Calculated properties

An isolated sheet of α-PtO2 (P-3m1, No. 164) (4 layers thick) was studied in PBEsol, where its ionization energy equals 7.13 eV.
Within PW91, the GeSb2Te4(10-11) surface (R-3m, No. 166) (t_film = 7.3 Å) is found to have a density of states within about 0.2 eV of the Fermi level of 0.507 states/eV per atom.
A (11-20)-oriented slab of Al2SrSi2 (around 8 Å in thickness, indices relative to the ordered structure's axes, outermost Sr exchanged for Ca) was studied in HSE03, where its calculated smallest direct gap equals 1.243 eV.
Within r2SCAN, Sn replacing Ga (Sn_Ga) (6-fold site) in Ga3Te4 (I4_1/amd, No. 141) (sublattice concentration 1/12) is found to have a density of states within about 0.4 eV of the Fermi level of 0.298 states/eV per atom.